Calculated properties

We ran MS0 on Zr<sub>2</sub>PtGe(010) surface in P2<sub>1</sub>/m, monoclinic (film thickness 7.8 Å) (remark: doubtful: it includes the strain energy of another functional's geometry) and found that its surface energy σ is 1.91 J/m2.
When RhCo(110) surface in I4<sub>1</sub>/amd, tetragonal (film thickness 6.4 Å) is calculated with r²SCAN, the surface energy σ is 2.34 J/m2.